Calculated properties

formula & case & method & remark & result \\
\hline
amorphous indium-zinc oxide (5:1 In:Zn) & hydroxyl's O at interstitial H (charge -1; with two electrons trapped on metals) & HSE06 ΔSCF on r2SCAN geometries & a learned potential made the glass; most sites may ionize in a larger cell; some sites aren't minima in HSE06; most sites include a lasting rearrangement of the glass; most sites are probably less stable than at charge +1 & O 1s XPS BE shift variability between sites (1 SD, n = 29) 0.46 eV \\
amorphous indium-gallium oxide (1:5 In:Ga) & hydroxyl's O at an O vacancy holding two H (charge +2) & r2SCAN ΔSCF & a learned potential made the glass; some sites include a lasting rearrangement of the glass & O 1s XPS BE shift variability between sites (1 SD, n = 9) 0.46 eV \\
amorphous indium-gallium oxide (1:1 In:Ga) & O atom (of those within 4 Å) whose 1s level changes most at interstitial H (charge -1) & HSE06 ΔSCF on r2SCAN geometries & not checked against measurements; a learned potential made the glass; some sites include a lasting rearrangement of the glass; most sites probably have a lower form & O 1s XPS BE shift variability between sites (1 SD, n = 32) 0.39 eV \\
amorphous indium-gallium oxide (3:1 In:Ga) & hydroxyl's O at interstitial H (charge +1) & r2SCAN ΔSCF & a learned potential made the glass; some sites aren't minima in HSE06; some sites include a lasting rearrangement of the glass & O 1s XPS BE shift variability between sites (1 SD, n = 33) 0.38 eV \\